Calculated properties

At the r2SCAN meta-GGA level, CeCuSn intermetallic (space group P6₃mc) shows a theoretical band gap in the presence of spin-orbit coupling of 0.00 eV. At the HSE06 hybrid DFT level, cesium neodymium actinium sulfide (Cs₄NdAc₃S₈) (space group R3̄m) (remark: 4f levels left out) shows a theoretical band gap in the presence of spin-orbit coupling of 3.30 eV. At the r2SCAN meta-GGA level, LaYPt₂Ga₂ intermetallic (space group P3̄m1) shows a theoretical band gap in the presence of spin-orbit coupling of 0.00 eV. According to HSE06 hybrid DFT, magnesium zinc antimonide (Mg₂ZnSb₂) (space group Ibam) has a theoretical band gap in the presence of spin-orbit coupling of 0.00 eV. According to r2SCAN meta-GGA, FeNiPtCu intermetallic (space group I4̄m2) has a theoretical band gap in the presence of spin-orbit coupling of 0.00 eV. At the HSE06 hybrid DFT level, barium scandium tin selenide (Ba₂ScSnSe₅) (space group Cmc2₁) shows a theoretical band gap in the presence of spin-orbit coupling of 0.00 eV. According to HSE06 hybrid DFT, InSr₂SbP (space group P2₁/m) has a theoretical band gap in the presence of spin-orbit coupling of 0.00 eV. At the r²SCAN+rVV10 level, SrCa₅Bi₆ intermetallic (space group P2/m) shows a theoretical band gap in the presence of spin-orbit coupling of 0.00 eV. At the HSE06 hybrid DFT level, cobalt gold sulfide (Co₂AuS₄) (space group Fd3̄m) shows a theoretical band gap in the presence of spin-orbit coupling of 0.00 eV. At the r2SCAN meta-GGA level, TbTl₃ intermetallic (space group Pm3̄m) (remark: 4f levels left out) shows a theoretical band gap in the presence of spin-orbit coupling of 0.00 eV. According to HSE06 hybrid DFT, palladium rhodium telluride (Pd₂RhTe₂) (space group Ibam) has a theoretical band gap in the presence of spin-orbit coupling of 0.00 eV. According to HSE06 hybrid DFT, silver gold fluoride (Ag₂AuF) (space group R3m) has a theoretical band gap in the presence of spin-orbit coupling of 0.00 eV. At the r2SCAN meta-GGA level, Sr₅Au₂Bi intermetallic (space group I4/mcm) shows a theoretical band gap in the presence of spin-orbit coupling of 0.00 eV. According to r2SCAN meta-GGA, MnNi2Ir6 (space group P-1) has a theoretical band gap in the presence of spin-orbit coupling of 0.00 eV. At the r²SCAN+rVV10 level, yttrium bismuth sulfide (Y₄BiS₂) (space group Cmcm) shows a theoretical band gap in the presence of spin-orbit coupling of 0.00 eV. According to r2SCAN meta-GGA, yttrium platinum aluminum silicide (Y₂Pt₃Al₄Si) (space group P4̄m2) has a theoretical band gap in the presence of spin-orbit coupling of 0.00 eV.